{"formula": "MnTa4C2S4", "sg": "P2/m", "case": "(001) slab, slab: large", "xc": "RPBE", "RPBE adsorption energy of CO [eV]": -1.21}
{"formula": "Ba2MgCu2", "sg": "Immm", "case": "(011) slab", "xc": "RPBE", "RPBE adsorption energy of CO [eV]": -0.91}
{"formula": "NaLaCu2P2", "sg": "P-3m1", "case": "(0001) slab", "xc": "RPBE", "remark": "relaxed again to a volume 9% larger than its try's", "RPBE adsorption energy of CO [eV]": -0.50}
{"formula": "NbRh3Al2", "sg": "P4/mmm", "case": "(110) slab", "xc": "RPBE", "RPBE adsorption energy of CO [eV]": -1.96}